At the HSE06 on r2SCAN geometries level, an O atom (neighbours Zn at 2.02 Å (which has 4 O), In at 2.04 Å (4 O), Zn at 2.13 Å (4 O), In at 2.23 Å (6 O); 2.51 Å from the defect) at an O vacancy (charge +2; the missing O was bonded to 2 In and 2 Zn; nearest metals In at 2.1 Å, Zn at 2.2 Å, In at 2.6 Å, Zn at 2.8 Å and In at 3.4 Å) in amorphous oxide with a metal composition of In:Ga:Zn = 5:1:3 (remark: such values missed their lab check; a learned potential made the glass) shows an oxygen-17 quadrupolar coupling C_Q of 3.85 MHz and a ηQ of 0.34.